- orthorhombic LuO3Sm [Pnma]: GGA-PBE (remark: 4f levels left out) calculated smallest direct gap 4.28 eV
- monoclinic Al2Fe2H3O8 [Pm]: r2SCAN+rVV10 calculated smallest direct gap 0.78 eV